Calculated properties

At the r2SCAN level, HfZrPdAg in No. 99 shows a CIELAB lightness of 76, a CIE 1976 a* coordinate of 2, a yellowness (b*) of -3 and a chroma in the CIE L*a*b* colour space of 4.
At the r2SCAN level, Ac2TcO5 in No. 87 shows a computed E_g^dir of 1.03 eV and a computed energy gap including spin-orbit interaction of 0.94 eV.
At the r2SCAN with spin–orbit coupling level, RbP5 in Pmc21 shows a valence-band spin splitting Δ_v of 0.00 meV and an energy separation of the spin-split conduction bands of 0.00 meV.
At the r2SCAN level, Hf3V2Ge3 in P63/mcm shows a plasma energy of 2.23 eV, a √⟨v_F²⟩ of 2.84 ×10⁵ m/s, a bulk resistivity × electron mean free path of 32.0 ×10⁻¹⁶ Ω m², a plasma frequency along the direction where it is lowest of 1.63 eV, a maximum plasma frequency of 3.10 eV and a resistivity–mean free path product along the best axis of 19.0 ×10⁻¹⁶ Ω m².